First-principles data

According to DFT (r2SCAN), a Si_Al center in YPd2Al (space group P6_3/mmc, hexagonal) (substituted fraction x = 1/8) has a length of lattice vector a of 4.337 Å, a unit cell dimension c of 9.149 Å, a mean dopant-site bond length (CN = 6) of 2.568 Å and a change in cell volume per atom of -0.463 %.
At the DFT (r2SCAN) level, a Mn_Sn center in ilmenite cadmium metastannate (substituted fraction x = 1/8) shows a length of lattice vector a of 5.432 Å, a unit cell dimension c of 15.01 Å, a mean dopant-site bond length (CN = 6) of 1.931 Å and a change in cell volume per atom of -1.661 %.
At the DFT (PBEsol) level, Na substituting for Ca in CaIn3 (space group P63/mmc) (1 in 6) shows a near-Fermi-level density of states (DOS, window half-width ≈ 0.4 eV) of 0.493 states/eV per atom.
At the TM level, the (001) Zr2NbCN2 surface (space group I4/mmm, tetragonal) (film thickness 13.7 Å) shows a work function φ of 2.44 eV.
According to DFT (LDA), the (010) AgBi2S3Cl surface (space group P2_1/m, monoclinic) (film thickness 9.9 Å) (remark: doubtful: it includes the strain energy of another functional's geometry) has an E_surf of 0.74 J/m^2.
At the DFT (PBEsol) level, a slab model of the (100) surface of Ru4Ir4Co (thickness: approx. 8 Å, indexing: ordered cell) shows a net spin moment of 0.14 μB per atom.
According to DFT (PBEsol), orthorhombic dicobalt silicide has a net spin moment of 0.14 μB per atom.
At the DFT (r2SCAN) level, a Cl_O center (2-fold site) in NaCdVO4 (space group Cmcm, orthorhombic) (substituted fraction x = 1/16) shows a substitutional energy of 2.41 eV.
According to TM, the (010) surface of InGaS2Se (space group Cm) (3.8 Å film) has an ionization energy of 6.08 eV.
According to DFT (PBEsol), Nb4CuNiAl6 (space group P2/m, monoclinic) has an average volume per atom of 14.8 A^3/atom.
According to DFT (r2SCAN), a Ge_Ga center in InMn2GaO6 (space group R3, rhombohedral) (substituted fraction x = 1/4) has a total magnetic moment per cell of 33 Bohr magnetons and a maximum site-projected spin moment of 4.146 Bohr magnetons.
According to DFT (r2SCAN), a slab model of the (100) surface of ScAuAg (approximately 9 Å thick, with Pd on the outermost Ag sites) has a near-Fermi-level density of states (DOS, window half-width ≈ 0.2 eV) of 0.676 states/eV per atom.